First-principles data

a-InGaZnO4, In atom (neighbours O at 2.14, 2.14, 2.15, 2.17 and 2.25 Å; nearest metal In at 3.19 Å; 4.31 Å from the defect) at an O vacancy holding one H (charge 0; as H on metal; the missing O was bonded to 1 In, 1 Ga and 1 Zn; nearest metals Ga at 1.8 Å, In at 2.0 Å, Zn at 2.5 Å, Zn at 2.8 Å and Ga at 3.6 Å) by LAK on r2SCAN geometries (remark: a learned potential made the glass; it may ionize in a larger cell; this form is never the stable one in HSE06) → net s spin on the atom (in its PAW sphere) 0.002 electrons, net p spin on the atom (in its PAW sphere) 0.001 electrons, net d spin on the atom (in its PAW sphere) 0.000 electrons